{"formula": "m-hafnium dioxide", "case": "Sc–Cu defect pair (Sc_Hf–Cu_i), charge -1, spin 1/2, about C1 symmetry, nucleus: Hf with 7 O at 2.09 to 2.30 Å and 1 Cu at 2.58 Å, 2.58 Å from the atom with the most spin", "xc": "PBEsol on HSE06 geometries", "remark": "hardly checked against measurements for such a metal; this charge is never the stable one; the orbital term is left out, and may be large; the isotropic part lacks core polarization", "isotropic ¹⁷⁷Hf hyperfine coupling a [MHz]": 25.6, "axial ¹⁷⁷Hf hyperfine coupling b (A∥ = a + 2b) [MHz]": 7.93}